Calculated properties

Crystal & Space group & Case & Theory & Remark & Result \\
\hline
Hg$_{3}$SeTe$_{2}$ & I$\bar{4}$m2 & (100) facet, t$_{film}$ = 6.8 Å & PET-OMat-S+D3(BJ) (machine-learned potential) & - & surface energy 0.29 J/m2 \\
ordered W$_{0.5}$Mo$_{0.5}$O$_{2}$ & - & Nb on the Mo site (Nb$_{Mo}$) in a sheet, sublattice concentration 1/6 & r²SCAN & - & work function 6.85 eV \\
Ga$_{2}$AlB$_{3}$N$_{6}$ & Cm & (010) facet, t$_{film}$ = 8.6 Å & GGA-PBEsol & doubtful: the cells may differ in a second way, such as a distortion that only some of them made, so their differences needn't come from the stated change & ionization energy 5.35 eV \\
AlGa$_{2}$P$_{2}$As & P3m1 & - & PBEsol+D3 & - & hole mass (harmonic mean over directions) 0.179 m_e \\